First-principles data

Ta$_{2}$N (space group P$\bar{3}$m1), (10$\bar{1}$0) slab, 13.4 Å thick film by DFT (PBE) → average nearest-neighbor distance ⟨d$_{NN}$⟩ 2.145 angstrom, extent of the slab's atomic coordinates along the surface normal 12.05 angstrom, min. internuclear distance 2.069 angstrom
TaW2N3 (space group P-62m), (10-10) surface, 4.3 Å film by DFT (PBEsol) → average nearest-neighbor distance ⟨d$_{NN}$⟩ 2.084 angstrom, extent of the slab's atomic coordinates along the surface normal 2.705 angstrom, min. internuclear distance 2.045 angstrom
CrMnTe2 (space group P-3m1), (11-20) surface, 4.2 Å film by DFT (PBE) → average nearest-neighbor distance ⟨d$_{NN}$⟩ 2.735 angstrom, extent of the slab's atomic coordinates along the surface normal 2.836 angstrom, min. internuclear distance 2.728 angstrom
BaCaZr2O6(100) (space group Imm2), t_film = 8.8 Å by DFT (PBEsol) → average nearest-neighbor distance ⟨d$_{NN}$⟩ 2.100 angstrom, extent of the slab's atomic coordinates along the surface normal 7.608 angstrom, min. internuclear distance 1.903 angstrom
Pd$_{2}$GeSi (space group Pmn2$_{1}$), (100) slab, 3.5 Å thick film by DFT (PBE) → average nearest-neighbor distance ⟨d$_{NN}$⟩ 2.321 angstrom, extent of the slab's atomic coordinates along the surface normal 2.881 angstrom, min. internuclear distance 2.309 angstrom
Sb$_{2}$S$_{2}$BrI (space group Pmn2$_{1}$), 2D sheet, 2-layer stack by PBE+D3(BJ) → average nearest-neighbor distance ⟨d$_{NN}$⟩ 2.671 angstrom, separation of the outermost nuclei along the surface normal 15.28 angstrom, average layer-to-layer distance 8.340 angstrom
NaCrS2 (space group P-3m1), (11-20) surface, 5.3 Å film by DFT (PBEsol) → average nearest-neighbor distance ⟨d$_{NN}$⟩ 2.357 angstrom, extent of the slab's atomic coordinates along the surface normal 3.970 angstrom, min. internuclear distance 2.209 angstrom
TaAs$_{2}$ (space group C2/m), (100) slab, 16.2 Å thick film by DFT (PBEsol) → average nearest-neighbor distance ⟨d$_{NN}$⟩ 2.600 angstrom, extent of the slab's atomic coordinates along the surface normal 14.69 angstrom, min. internuclear distance 2.454 angstrom
Sn2TeSSe2 (space group P2/m), sheet, 1 layer by PBE+D3(BJ) → average nearest-neighbor distance ⟨d$_{NN}$⟩ 2.705 angstrom, separation of the outermost nuclei along the surface normal 3.543 angstrom, cell parameter a 3.789 angstrom, lattice parameter b 6.696 angstrom
TiZrSr$_{2}$O$_{6}$ (space group I4/m), (100) slab, 8.4 Å thick film by DFT (r2SCAN) → average nearest-neighbor distance ⟨d$_{NN}$⟩ 2.046 angstrom, extent of the slab's atomic coordinates along the surface normal 7.678 angstrom, min. internuclear distance 1.758 angstrom
TaSi2 (space group I4/mmm), (001) surface, 12.3 Å film by DFT (PBEsol) → average nearest-neighbor distance ⟨d$_{NN}$⟩ 2.584 angstrom, extent of the slab's atomic coordinates along the surface normal 10.42 angstrom, min. internuclear distance 2.533 angstrom
SnSSe (space group Pm), 2D sheet, layer count 1 by r²SCAN+D3(BJ) → average nearest-neighbor distance ⟨d$_{NN}$⟩ 2.614 angstrom, separation of the outermost nuclei along the surface normal 3.257 angstrom, cell parameter a 3.743 angstrom, lattice parameter b 12.93 angstrom